Ni6LuSe8 [Fm-3m] by BLYP => near-Fermi-level density of states (DOS, window half-width ≈ 0.4 eV) 0.690 states/eV per atom
Ni5Rh4Ru2 [P-1] by DFT (LDA) => near-Fermi-level density of states (DOS, window half-width ≈ 0.4 eV) 1.478 states/eV per atom
selenospinel Rh2CuSe4 by DFT-PBEsol => near-Fermi-level density of states (DOS, window half-width ≈ 0.4 eV) 0.444 states/eV per atom
HfWO4 [P-421m] by mBEEF => near-Fermi-level density of states (DOS, window half-width ≈ 0.4 eV) 0.318 states/eV per atom